Calculated properties

| formula | symmetry | system | theory | result |
|---|---|---|---|---|
| orthorhombic Mn-Co-Ni compound MnCoNi₄ | No. 25 | - | r²SCAN | near-Fermi-level density of states (DOS, window half-width ≈ 0.2 eV) 0.808 states/eV per atom; spin polarisation near the Fermi level -62.34 %; maximum atom-resolved spin moment 3.651 μ_B |
| trigonal Mo₃TaC₂N₂ | No. 156 | - | MS0 | near-Fermi-level density of states (DOS, window half-width ≈ 0.2 eV) 0.291 states/eV per atom |
| hexagonal V-Ir compound VIr₃ | No. 194 | - | r²SCAN | near-Fermi-level density of states (DOS, window half-width ≈ 0.2 eV) 0.373 states/eV per atom |
| tetragonal Ru-Au compound RuAu | No. 129 | - | PBEsol+SOC | near-Fermi-level density of states (DOS, window half-width ≈ 0.2 eV) 0.820 states/eV per atom |
| hexagonal Ta-Al compound TaAl₂ | No. 180 | under 10 GPa | HSE06 | near-Fermi-level density of states (DOS, window half-width ≈ 0.2 eV) 0.401 states/eV per atom |
| CuAu-type IrNb | - | +0.8% (110) biaxial strain | N12 | near-Fermi-level density of states (DOS, window half-width ≈ 0.2 eV) 0.838 states/eV per atom; average Fermi velocity 6.031 10⁵ m/s; strain energy 1.593 meV atom⁻¹; mean in-plane stress σ_∥ (positive = tensile) 2.184 GPa |
| AgPt5 | C2/m | - | HSE03 | near-Fermi-level density of states (DOS, window half-width ≈ 0.2 eV) 0.901 states/eV per atom |
| tetragonal CoSr₂O₂Cl₂ | No. 139 | - | r2SCAN+rVV10 | near-Fermi-level density of states (DOS, window half-width ≈ 0.2 eV) 0.089 states/eV per atom; spin polarisation near the Fermi level -33.26 %; maximum atom-resolved spin moment 2.368 μ_B |
| hexagonal Sr-Ag compound SrAg₅ | No. 191 | - | LAK | near-Fermi-level density of states (DOS, window half-width ≈ 0.2 eV) 0.416 states/eV per atom |
| TiWAl | I4mm | - | r²SCAN | near-Fermi-level density of states (DOS, window half-width ≈ 0.2 eV) 0.953 states/eV per atom; average Fermi velocity 2.547 10⁵ m/s; polarization-averaged intraband plasma energy 3.571 eV; Drude plasma frequency for light polarized in the basal plane 4.131 eV; Drude plasma energy ħω_p along the c axis 2.032 eV; ρ_0λ averaged over transport directions 11.53 10⁻¹⁶ Ω m² |
| trigonal Y-Cu-Zn compound Y₃CuZn₂ | No. 164 | - | WC | near-Fermi-level density of states (DOS, window half-width ≈ 0.2 eV) 1.036 states/eV per atom |
| cubic rubidium tantalum fluoride RbTaF₃ | No. 221 | -1.5% (001) biaxial strain | HSE06 | near-Fermi-level density of states (DOS, window half-width ≈ 0.2 eV) 0.746 states/eV per atom; mean in-plane stress σ_∥ (positive = tensile) -0.061 GPa |
| Ir2Ni2GeSi | P4mm | - | optB88-vdW | near-Fermi-level density of states (DOS, window half-width ≈ 0.2 eV) 0.855 states/eV per atom |
| Pd7In | I4/mmm | +3% uniaxial strain along [100], other dimensions held | vdW-DF-C09 | near-Fermi-level density of states (DOS, window half-width ≈ 0.2 eV) 1.323 states/eV per atom |
| orthorhombic Mg-Sc-Zn compound MgScZn₄ | No. 47 | - | HSE06 | near-Fermi-level density of states (DOS, window half-width ≈ 0.2 eV) 0.324 states/eV per atom; polycrystalline shear modulus in the Voigt-Reuss-Hill approximation 44.47 GPa; isotropic Young's modulus in the Voigt–Reuss–Hill (VRH) scheme 109.5 GPa; ν_VRH 0.231; speed of sound (longitudinal, polycrystalline) 4.918 km/s; speed of sound (shear waves, polycrystal) 2.910 km/s |
| tetragonal Ta-Ag-Cu compound TaAg₂Cu₃ | No. 99 | - | TM | near-Fermi-level density of states (DOS, window half-width ≈ 0.2 eV) 0.520 states/eV per atom |